Calculated properties

A (11-20)-cut slab of Au2BaMg (slab thickness of about 14 Å, surface indexed in the ordered cell) was studied in GGA-PBEsol, where its E_vac − EF equals 3.2 eV. Within SevenNet-l3i5 (machine-learned potential), LaO2TeY (#107) is found to have a bulk modulus B of 64 GPa. A (100)-cut slab of CuHfSi2 (ca. 7 Å thick) was studied in HSE, where its computed VBM–CBM gap equals 0.0 eV. The (100) surface plane of Cd6S5Te (#5) (12.6 Å thick film) was studied in HSE06@PBE, where its electron affinity (EA) equals 4.2 eV. Within LDA, In substituting for Hg (site 1 of 3) in CdHg6SeTe6 (Imm2) (1 in 12) (remark: doubtful: it includes the strain energy of another functional's geometry) is found to have a substitution energy of 0.2 eV. Within HSE, Ag3KNa2P2 (#166) is found to have a computed maximum bandgap in the neighbourhood of the Fermi energy of 1.133 eV and a computed occupied-unoccupied gap of 1.133 eV. Within LDA, NbW3Ni4Ge4 (Pm) (remark: doubtful: it includes the strain energy of another functional's geometry) is found to have a formation energy referenced to the Pnma phases of NbNiGe and WNiGe of -8.565 meV per atom. Within HSE, a (110)-cut slab of AgHfMgZr (ca. 9 Å thick) is found to have an E_vac − EF of 3.8 eV. BiMg2O6P (#63) was studied in r²SCAN, where its formation energy equals -2.5 eV atom⁻¹. The (110) surface of CsBeCl3 (C2/m) (7.0 Å film) was studied in HSE12, where its electron affinity (EA) equals 0.9 eV. Within LDA, the (0001) surface of Sc3Zr (P63/mmc) (10.1 Å film) (remark: doubtful: it includes the strain energy of another functional's geometry) is found to have a γ_surf of 1.5 J m-2. Within GGA-PBEsol, Rh2Ni3 (R-3m) is found to have a cell volume per atom of 12 Å³ per atom.